Q: What does DFT-r2SCAN give for lanthanum copper silicide (LaCu$_{2}$Si$_{2}$) in No. 139 (+4.5% uniaxial strain along [110])?
A: The mean transverse strain is -1.204 %.

Task: estimate the DFT-PBEsol result for WTaCN in No. 160 (-1.5% uniaxial strain along [0001]).
Answer: mean transverse strain 0.435 %

Task: estimate the DFT-PBEsol result for scandium cobalt telluride (Sc$_{6}$CoTe$_{2}$) in No. 189 (-0.5% uniaxial strain along [0001]).
Answer: mean transverse strain 0.130 %

Task: estimate the DFT-PBEsol result for titanium nickel silicide (TiNiSi$_{2}$) in No. 123 (+2.4% uniaxial strain along [001]).
Answer: mean transverse strain -0.692 %

Q: What does DFT-PBEsol give for tetragonal TiPbO$_{3}$ in No. 99 (+0.8% uniaxial strain along [110])?
A: The mean transverse strain is -0.552 %.

Q: What does DFT-PBE give for scandium aluminum oxide (ScAlO$_{3}$) in No. 161 (+1.2% uniaxial strain along [11-20])?
A: The mean transverse strain is -0.362 %.

Q: What does DFT (LDA) give for strontium zirconium titanium oxide (Sr$_{3}$ZrTi$_{2}$O$_{9}$) in No. 164 (+3% uniaxial strain along [0001])?
A: The mean transverse strain is -0.814 %.

Task: estimate the DFT-r2SCAN result for VWCN in R3m (+1% uniaxial strain along [0001]).
Answer: mean transverse strain -0.228 %